RhAlCu6 (space group P4/mmm, No. 123) was studied in PET-OMat-S (machine-learned potential), where its E_form equals -0.09 eV/atom.
Within HSE06, Ca2HfZrN4 (space group P2/m) is found to have an E_form of -1.62 eV/atom.
RbKAu2Se2 (space group P-3m1, No. 164) was studied in r²SCAN, where its E_form equals -0.78 eV/atom.
Ba2OBrI (space group C2/m, No. 12) was studied in r2SCAN+D4, where its E_form equals -2.69 eV/atom.
Within r2SCAN+D4, LiCd2GaS4 (space group I-42m) is found to have an E_form of -1.05 eV/atom.
HfTi2MoN4 (space group P3m1, No. 156) was studied in LDA, where its E_form equals -1.70 eV/atom.
Within rev-vdW-DF2, WVSi2C4 (space group P3m1) (remark: doubtful: it includes the strain energy of another functional's geometry) is found to have an E_form of 0.10 eV/atom.
Al5N3P2 (space group R3m, No. 160) was studied in HSE06, where its E_form equals -0.83 eV/atom.
VIr3 (space group Pmmn, No. 59) was studied in HSE06 (remark: doubtful: it includes the strain energy of another functional's geometry), where its E_form equals -0.54 eV/atom.
Within MS-B86bl, Zr2Mo2C3 (space group R-3m, No. 166) (remark: doubtful: it includes the strain energy of another functional's geometry) is found to have an E_form of -0.54 eV/atom.
Within LDA, pyrite-type TiO2 (remark: doubtful: it includes the strain energy of another functional's geometry) is found to have an E_form of -3.23 eV/atom. Measurements on TiO2 (phase not stated) find a formation enthalpy of -944.7 kJ/mol (298 K).
HfTa3Ga2N2 (space group P3m1) was studied in PBEsol, where its E_form equals -0.83 eV/atom.
Within PET-OMat-S (machine-learned potential), Al2TeS2 (space group Cc) is found to have an E_form of -0.80 eV/atom.
Within HSE06, Sr2Ag (space group I4/mcm, No. 140) is found to have an E_form of -0.16 eV/atom.
Within MACE-MPA-0 (machine-learned potential), La3NiAg2 (space group P4/mmm, No. 123) is found to have an E_form of -0.26 eV/atom.
WNbC2 (space group Pmm2) was studied in HSE06, where its E_form equals -0.18 eV/atom.
Within r2SCAN+rVV10, TaNi (space group P4/mmm, No. 123) is found to have an E_form of -0.13 eV/atom.
Th4N4Cl3F (space group Cm, No. 8) was studied in r2SCAN+SOC (remark: doubtful: it includes the strain energy of another functional's geometry), where its E_form equals -2.56 eV/atom.
NaScCdCl6 (space group P3, No. 143) was studied in LDA, where its E_form equals -1.80 eV/atom.
Within mBEEF, LiGaSnS4 (space group I-4, No. 82) is found to have an E_form of -0.84 eV/atom.
Ba2SrGa3 (space group P-1) was studied in SOGGA11, where its E_form equals -0.52 eV/atom.
Within HSE06, Y2TiNbSi2 (space group P-4m2, No. 115) (remark: doubtful: it includes the strain energy of another functional's geometry) is found to have an E_form of -0.76 eV/atom.
GaAl2P2Sb (space group I-4m2) was studied in MS2, where its E_form equals -0.40 eV/atom.
CsAgPo (space group P4/nmm, No. 129) was studied in r²SCAN, where its E_form equals -0.62 eV/atom.
La2Ag3Zn (space group Cm, No. 8) was studied in HSE06, where its E_form equals -0.32 eV/atom.
Cd4Zn2Al (space group I4/mmm) was studied in revTPSS (remark: doubtful: it includes the strain energy of another functional's geometry), where its E_form equals 0.18 eV/atom.
Within SOGGA, CaRhNiSn2 (space group I-4m2, No. 119) is found to have an E_form of -0.46 eV/atom.
Sr4Zn (space group I4/mmm, No. 139) was studied in PET-OMAD-S (machine-learned potential), where its E_form equals -0.05 eV/atom.
Ga2AlB2Sb5 (space group R3m) was studied in HSE06, where its E_form equals 0.14 eV/atom.
Sc2Ru3Ni (space group R-3m, No. 166) was studied in HSE06 (remark: doubtful: it includes the strain energy of another functional's geometry), where its E_form equals -0.45 eV/atom.
Au2In2CuSb (space group R3m, No. 160) was studied in r²SCAN, where its E_form equals -0.09 eV/atom.
Within HSE06, LaAuSi (space group Pmma, No. 51) (remark: doubtful: it includes the strain energy of another functional's geometry) is found to have an E_form of -0.81 eV/atom.